Calculated properties

compound; case; theory; remark; result
clean TiN(100) surface; "reaction Ru(dmbd)(CO)3 → Ru(CO)3* + dmbd* (Ru(dmbd)(CO)3 = tricarbonyl(2,3-dimethylbutadiene)ruthenium) at a full inhibitor layer of ethanol (bound by EtOH → C2H5O* + ½ H2; 6.7 per nm²), less one molecule per cell,, supercell area of 1.78 nm²"; optB88-vdW//r2SCAN+rVV10; "not checked against measurements; a structure isn't fully relaxed; from a constrained structure, not a true saddle"; "energy of the transition state with respect to the separated reactants 1.50 eV; ΔETS, inhibited minus uninhibited surface, each at its best site 2.42 eV"
bare Ru(0001) surface; "reaction [C5H6O2]H* + Hf(MeCp)2Me(OMe) → [C5H6O2]Hf(MeCp)2(OMe)* + CH4 (Hf(MeCp)2Me(OMe) = methoxo(methyl)bis(methylcyclopentadienyl)hafnium) at a full inhibitor layer of acetylacetone (enol) (bound by Hacac → C5H7O2* + ½ H2; 2.5 per nm²), less one molecule per cell,, supercell area of 1.57 nm²"; rev-vdW-DF2//r2SCAN+rVV10; not checked against measurements; "energy of the transition state with respect to the separated reactants 0.53 eV; energy barrier with respect to the adsorbed state 1.51 eV; ΔE, separated reactants → adsorbed products -2.03 eV; overall energy change of reaction from isolated reactants to isolated products -1.87 eV"
amorphous Al₂O₃ with 7.2 OH/nm²; "reaction O-H* + AlMe2(OiPr) → O-AlMe2* + iPrOH (AlMe2(OiPr) = isopropoxodimethylaluminium) at a full inhibitor layer of bis(dimethylamino)dimethylsilane (bound by SiMe2(NMe2)2 + H* → SiC4H12N* + C2H7N; 1.8 per nm²), supercell area of 1.11 nm²"; HSE06-D3(BJ)//r2SCAN+rVV10; "not checked against measurements; one patch of a glass that a learned potential made; the slab has a lower form"; "energy of the transition state with respect to the separated reactants -0.49 eV; energy barrier with respect to the adsorbed state 1.43 eV; ΔETS, inhibited minus uninhibited surface, each at its best site 1.92 eV; ΔE, separated reactants → adsorbed products -1.02 eV; overall energy change of reaction from isolated reactants to isolated products -0.64 eV"
amorphous Si₃N₄ surface with 4.3 NH₂ nm⁻² and 4.3 NH nm⁻²; "reaction [C2F3O2]* + Hf(NMe2)4 → NMe2* + [C2F3O2]Hf(NMe2)3 (Hf(NMe2)4 = tetrakis(dimethylamido)hafnium) at a full inhibitor layer of CF3COOH (bound by CF3COOH + NH2* → C2O2F3* + NH3; 3.4 per nm²), less one molecule per cell,, supercell area of 1.16 nm²"; r2SCAN+rVV10; "not checked against measurements; an unconfirmed saddle; its edge-sharing tetrahedra may be unusually reactive; one patch of a glass that a learned potential made; the slab has a lower form"; "energy of the transition state with respect to the separated reactants 1.27 eV; energy barrier with respect to the adsorbed state 2.06 eV"
amorphous SiO₂ with 4.1 OH/nm²; "reaction O-H* + RuO4 → O-RuO3(OH)* at a full inhibitor layer of butanoic acid (bound by nPrCOOH + OH* → C4H7O2* + H2O; 3.4 per nm²), less one molecule per cell,, supercell area of 1.45 nm²"; rev-vdW-DF2//r2SCAN+rVV10; "not checked against measurements; one patch of a glass that a learned potential made; the slab has a lower form"; "energy of the transition state with respect to the separated reactants 0.77 eV; energy barrier with respect to the adsorbed state 1.16 eV; ΔETS, inhibited minus uninhibited surface, each at its best site 0.06 eV; ΔE, separated reactants → adsorbed products 0.74 eV"
bare W(110); "reaction MoOF4 → MoF4* + O* at a full inhibitor layer of acetylacetone (enol) (bound by Hacac → C5H7O2* + ½ H2; 2.7 per nm²), 1.48 nm² cell"; rev-vdW-DF2//r2SCAN+rVV10; "not checked against measurements; from a constrained structure, not a true saddle"; "energy of the transition state with respect to the separated reactants 0.81 eV; ΔETS, inhibited minus uninhibited surface, each at its best site 4.39 eV"
amorphous HfO₂ with 6.7 OH/nm²; "reaction O-H* + HfCl4 → O-HfCl3* + HCl at a full inhibitor layer of (dimethylamino)trimethylsilane (bound by SiMe3(NMe2) + H* → SiC3H9* + C2H7N; 2.5 per nm²), supercell area of 1.19 nm²"; rev-vdW-DF2//r2SCAN+rVV10; "not checked against measurements; one patch of a glass that a learned potential made"; "energy of the transition state with respect to the separated reactants 0.07 eV; energy barrier with respect to the adsorbed state 0.87 eV; ΔETS, inhibited minus uninhibited surface, each at its best site 1.39 eV; ΔE, separated reactants → adsorbed products -0.16 eV; overall energy change of reaction from isolated reactants to isolated products -0.06 eV"
bare Cu(111) surface; "reaction [C5H7O2]* + HfCp2Cl2 → Cl* + [C5H7O2]Hf(C5H5)2Cl* (HfCp2Cl2 = dichlorobis(cyclopentadienyl)hafnium) at a full inhibitor layer of acetylacetone (enol) (bound by Hacac → C5H7O2* + ½ H2; 2.7 per nm²), supercell area of 1.48 nm²"; optB88-vdW//r2SCAN+rVV10; "not checked against measurements; a higher saddle may lie on the way; an unconfirmed saddle"; "energy of the transition state with respect to the separated reactants -0.12 eV; energy barrier with respect to the adsorbed state 0.91 eV"
bare C54-TiSi₂(001) slab; "reaction [C5H7O2]* + Hf(NMe2)4 → NMe2* + [C5H7O2]Hf(NMe2)3* (Hf(NMe2)4 = tetrakis(dimethylamido)hafnium) at a full inhibitor layer of acetylacetone (enol) (bound by Hacac → C5H7O2* + H*; 2.6 per nm²), supercell area of 1.57 nm²"; optB88-vdW//r2SCAN+rVV10; "not checked against measurements; from a constrained structure, not a true saddle; the slab has a lower form"; "energy of the transition state with respect to the separated reactants 1.24 eV; energy barrier with respect to the adsorbed state 2.00 eV"
a-Al₃O₃N; reaction Al-N + H2O → Al-OH + H-N of one molecule with one Al-N bond, site-averaged over 2 representative bonds; r2SCAN+rVV10; "barely checked against measurements; a learned potential made the glass; probably about 0.2 eV too low, to judge by coupled cluster on molecules; the search is unsure in glasses with a metal; many such bonds gave no path; the molecule may have easier ways to react; at some sites the attacked bond doesn't fully break; at some sites a higher saddle may lie on the way"; ETS (vs. free gas + empty glass) 1.66 eV
a-SrTiO₃; reaction Ti-O + H2O → Ti-OH + H-O of one molecule with one Ti-O bond, at a representative 1.78 Å Ti–O bond, attacked Ti coordinated by 4 O, leaving O by 1 Ti and 3 Sr at 99°, 108° and 133° to the bond; rev-vdW-DF2 on r2SCAN+rVV10 geometries; "barely checked against measurements; a learned potential made the glass; other bonds change too; probably about 0.2 eV too low, to judge by coupled cluster on molecules; the search is unsure in glasses with a metal; the attacked bond doesn't fully break"; ETS (vs. free gas + empty glass) 0.70 eV
hydrogenated amorphous Si network (H₁₂Si₁₀₈) in which 10% of the atoms are H; reaction Si-Si + NH3 → Si-NH2 + H-Si of one molecule with one Si-Si bond, at one representative 2.37 Å bond, attacked Si coordinated to 4 Si, leaving Si coordinated to 4 Si at 90°, 96° and 116° to that bond; r2SCAN+rVV10; "barely checked against measurements; a learned potential made the glass; some cells of the glass have a lower form; probably about 0.2 eV too low, to judge by coupled cluster on molecules; the highest of 2 saddles"; ETS (vs. free gas + empty glass) 2.75 eV